Calculated properties

Compound  Space group  System  Theory  Remark  Result
trigonal ZnHgS$_2$  P3m1  (0001) biaxial strain, ε = -3.6%  DFT (PBEsol)  -  energy difference ΔE with respect to the unstrained lattice 20.06 meV/atom; avg. in-plane stress (+ = tension) -4.028 GPa
monoclinic Ir$_3$Te$_5$Se  Cm  (010) biaxial strain, ε = -0.8%  PET-MAD-S 1.6 (machine-learned potential)  -  energy difference ΔE with respect to the unstrained lattice 1.728 meV/atom; avg. in-plane stress (+ = tension) -1.454 GPa
tetragonal GeSc$_2$Se$_2$Te$_2$  I$\bar{4}$m2  (001) biaxial strain, ε = +1.5%  MACE-MPA-0 (machine-learned potential)  -  energy difference ΔE with respect to the unstrained lattice 4.846 meV/atom; avg. in-plane stress (+ = tension) 1.872 GPa
trigonal Cd$_3$S$_2$Se  P3m1  uniaxial strain ε = +1% along [0001]  DFT (PBEsol)  -  energy difference ΔE with respect to the unstrained lattice 0.459 meV/atom; uniaxial tensile stress (negative in compression) 0.682 GPa
CoCu  C2/m  +1.6% uniaxial strain along [100]  MEAM (force field)  -  energy difference ΔE with respect to the unstrained lattice 1.642 meV/atom; uniaxial tensile stress (negative in compression) 2.715 GPa
trigonal ZnMg$_2$O$_3$  P$\bar{3}$m1  (0001) biaxial strain, ε$_∥$ = -2.4%, ε$_⊥$ = 0  r2SCAN meta-GGA  -  energy difference ΔE with respect to the unstrained lattice 16.63 meV/atom; avg. in-plane stress (+ = tension) -11.88 GPa
Ti2MoFe  P2/m  +2% uniaxial strain along [001], other dimensions held  EAM (force field)  doubtful: it relaxed to a cell whose proportions differ from the given one's by over 8%  energy difference ΔE with respect to the unstrained lattice 4.284 meV/atom; uniaxial tensile stress (negative in compression) 4.348 GPa
orthorhombic MgSiN$_2$  Pna2$_1$  uniaxial strain ε = +3% along [100]  SevenNet-l3i5 (machine-learned potential)  -  energy difference ΔE with respect to the unstrained lattice 7.247 meV/atom; uniaxial tensile stress (negative in compression) 7.203 GPa
monoclinic MoLiP$_2$O$_8$  P2$_1$/c  uniaxial strain ε = -1.5% along [100]  CHGNet 0.3.0 (machine-learned potential)  -  energy difference ΔE with respect to the unstrained lattice 0.669 meV/atom; uniaxial tensile stress (negative in compression) -1.056 GPa
tetragonal ZrHfO$_4$  P$\bar{4}$m2  (001) biaxial strain, ε = +1%  SevenNet-0+D3(BJ) (machine-learned potential)  -  energy difference ΔE with respect to the unstrained lattice 3.719 meV/atom; avg. in-plane stress (+ = tension) 5.279 GPa
trigonal GdLaO$_2$S  P3m1  uniaxial strain ε = -3% along [11$\bar{2}$0]  MACE-MPA-0 (machine-learned potential)  -  energy difference ΔE with respect to the unstrained lattice 6.765 meV/atom; uniaxial tensile stress (negative in compression) -3.889 GPa
monoclinic Mo$_2$WTa  P2/m  (001) biaxial strain, ε = -2%  EAM (force field)  -  energy difference ΔE with respect to the unstrained lattice 18.55 meV/atom; avg. in-plane stress (+ = tension) -9.287 GPa